Simulation summary

amorphous InGaZnO4, O atom (bonded to 3 In and 1 Zn at 1.94 to 2.27 Å), defect-free, quenched sample 3 by r²SCAN with semicore states (remark: such values missed their lab check; a learned potential made the glass; the sign means little, as η is near 1) => NQCC C_Q for ¹⁷O 1.79 MHz